Computed values

orthorhombic CdZnS₂ [Pna2₁] by PBEsol => V/N 21.8 Å^3/atom